Calculated properties

[ωB97M-V/SMD//B3LYP-D4 with no outer waters] Ge(C6H4O7)(OH)2(H2O)²⁻ (aq), octahedral, singlet, ligand bound by 1 alcohol O and 2 carboxyl O; ligand, in any protonation state: citrate: Wiberg bond order from Ge to the ligand's alcohol O = 0.59, Wiberg bond order, Ge–carboxyl O (minimum) = 0.44, max WBI(Ge–O_carboxyl) = 0.45, lowest Ge–OH WBI = 0.67, highest Wiberg bond index (WBI) between Ge and a hydroxide ligand = 0.69, WBI for the Ge–O_water bond = 0.31